DFT results

Compound; Case; Functional; Remark; Core-level Co 2p3/2 binding energy (from the Fermi level, calibrated to one measured line) [eV]
uncovered (0001) face of cobalt; "surface Co atom (bonded to 9 Co, and to C and 2 Co of the adsorbate; 0.1 Å above the adsorbate-free surface's top heavy atom) beside the adsorbed product of the step CCTBA → CO* + C11H10Co2O5* (CCTBA dissociates at its Co-C bond), surface coverage 1.19 nm⁻²"; PBEsol ΔSCF on r2SCAN+rVV10 geometries; "its lab check passed, but had no case like this; its calibration, in a metal, may not carry over; the product may have lower forms; about the mean of a spin-split line"; 778.28